When Mo at the Σ9 (114)[1-10] symmetric tilt grain boundary in bcc W (substituting for W, 2.35 solute atoms per nm²) is calculated with PBEsol with spin–orbit coupling + Landauer transport (remark: the same calculation in r2SCAN missed its lab check on pure metals' clean boundaries; may not be converged), the solute contribution to the specific grain boundary resistance is -0.030 fΩ m², the specific resistance is 1.57 fΩ m², the average probability of electron reflection is 55.9 % and the area-normalised Landauer conductance, G/A is 0.3565 ×10¹⁵ S/m².
When Σ3 (111)[1-10] symmetric tilt grain boundary of CsCl-structured RuAl with substitutional Sn on Ru sites (6.49 solute atoms per nm²) is calculated with r2SCAN + Landauer transport (remark: this method missed its lab check on pure metals' clean boundaries; the solute hardly binds there; the solute's site lies off the boundary plane; the solute changed the boundary's structure; may not be converged), the solute contribution to the specific grain boundary resistance is 0.74 fΩ m², the specific resistance is 2.25 fΩ m², the average probability of electron reflection is 75.7 % and the area-normalised Landauer conductance, G/A is 0.3371 ×10¹⁵ S/m².
When Mn substituting for Sc at the Σ11 (113)[1-10] symmetric tilt grain boundary of L1₂ Al3Sc (0.9 solute atoms per nm²) is calculated with LDA + Landauer transport (remark: the same calculation in r2SCAN missed its lab check on pure metals' clean boundaries; what a magnetic solute adds depends strongly on the functional; may not be converged), the solute contribution to the specific grain boundary resistance is 0.020 fΩ m², the specific resistance is 1.73 fΩ m², the average probability of electron reflection is 49.8 % and the area-normalised Landauer conductance, G/A is 0.2877 ×10¹⁵ S/m².
When C solute at the fcc Ir Σ5 (001) twist boundary (interstitial, 1.35 solute atoms per nm²) is calculated with PBEsol with spin–orbit coupling + Landauer transport (remark: the same calculation in r2SCAN missed its lab check on pure metals' clean boundaries; may not be converged), the solute contribution to the specific grain boundary resistance is 0.001 fΩ m², the specific resistance is 0.613 fΩ m², the average probability of electron reflection is 54.1 % and the area-normalised Landauer conductance, G/A is 0.8825 ×10¹⁵ S/m².
We ran PBEsol + Landauer transport on Mg at the Σ11 (332)[1-10] symmetric tilt grain boundary in fcc Cu (substituting for Cu, 0.83 solute atoms per nm²) (remark: the same calculation in r2SCAN missed its lab check on pure metals' clean boundaries; may not be converged) and found that its solute contribution to the specific grain boundary resistance is -0.004 fΩ m², its specific resistance is 0.178 fΩ m², its average probability of electron reflection is 16.6 % and its area-normalised Landauer conductance, G/A is 0.9349 ×10¹⁵ S/m².
We ran r2SCAN + Landauer transport on the Mn-containing Σ7 (0001) CSL twist boundary in hcp Ru (substituting for Ru, 0.75 solute atoms per nm²) (remark: this method missed its lab check on pure metals' clean boundaries; what a magnetic solute adds depends strongly on the functional; may not be converged) and found that its solute contribution to the specific grain boundary resistance is 0.030 fΩ m², its specific resistance is 0.657 fΩ m², its average probability of electron reflection is 52.5 % and its area-normalised Landauer conductance, G/A is 0.8000 ×10¹⁵ S/m².
When Ni at a symmetric tilt GB (Σ11, GB plane (113), rotation axis [1-10]) in Mo (bcc) (substituting for Mo, 3.04 solute atoms per nm²) is calculated with PBEsol + Landauer transport (remark: the same calculation in r2SCAN missed its lab check on pure metals' clean boundaries; may not be converged), the solute contribution to the specific grain boundary resistance is 0.164 fΩ m², the specific resistance is 0.981 fΩ m², the average probability of electron reflection is 55.3 % and the area-normalised Landauer conductance, G/A is 0.5631 ×10¹⁵ S/m².
When F_i at the Σ3 (111)[1-10] STGB in CsCl-type NiAl (1.76 solute atoms per nm²) is calculated with PBEsol + Landauer transport (remark: the same calculation in r2SCAN missed its lab check on pure metals' clean boundaries; may not be converged), the solute contribution to the specific grain boundary resistance is 0.335 fΩ m² and the specific resistance is 1.01 fΩ m².
When N solute at the fcc Rh Σ5 (001) twist boundary (interstitial, 1.38 solute atoms per nm²) is calculated with r2SCAN + Landauer transport (remark: this method missed its lab check on pure metals' clean boundaries; may not be converged), the solute contribution to the specific grain boundary resistance is 0.010 fΩ m².
When Zn substituting for Si at the (011) twin boundary in MnP-type NiSi (3.01 solute atoms per nm²) is calculated with r2SCAN + Landauer transport (remark: this method missed its lab check on pure metals' clean boundaries; the solute hardly binds there; the solute's site lies off the boundary plane; may not be converged), the solute contribution to the specific grain boundary resistance is 0.99 fΩ m², the specific resistance is 2.83 fΩ m², the average probability of electron reflection is 61.4 % and the area-normalised Landauer conductance, G/A is 0.2171 ×10¹⁵ S/m².
When Mo on the Si sublattice at the (131) twin in C54 TiSi2 (1.37 solute atoms per nm², with a the shortest axis and c the longest) is calculated with LAK + Landauer transport (remark: the same calculation in r2SCAN missed its lab check on pure metals' clean boundaries; may not be converged), the solute contribution to the specific grain boundary resistance is 0 fΩ m², the specific resistance is 1.91 fΩ m², the average probability of electron reflection is 54.5 % and the area-normalised Landauer conductance, G/A is 0.2859 ×10¹⁵ S/m².
When Mn substituting for Cu at the Σ5 (310)[001] symmetric tilt grain boundary in θ-CuAl2 (2.2 solute atoms per nm²) is calculated with LDA + Landauer transport (remark: the same calculation in r2SCAN missed its lab check on pure metals' clean boundaries; may include another fault beside the boundary; the solute hardly binds there; the solute's site lies off the boundary plane; the functionals differ widely on the added resistance; what a magnetic solute adds depends strongly on the functional; the functionals differ on the solute's moment; may not be converged), the solute contribution to the specific grain boundary resistance is 0.394 fΩ m², the specific resistance is 0.825 fΩ m², the average probability of electron reflection is 44.4 % and the area-normalised Landauer conductance, G/A is 0.5375 ×10¹⁵ S/m².
We ran PBEsol + Landauer transport on Si at the Σ11 (332)[1-10] symmetric tilt grain boundary in fcc Al (substituting for Al, 0.89 solute atoms per nm²) (remark: the same calculation in r2SCAN missed its lab check on pure metals' clean boundaries; may not be converged) and found that its solute contribution to the specific grain boundary resistance is -0.001 fΩ m², its specific resistance is 0.310 fΩ m², its average probability of electron reflection is 31.2 % and its area-normalised Landauer conductance, G/A is 1.008 ×10¹⁵ S/m².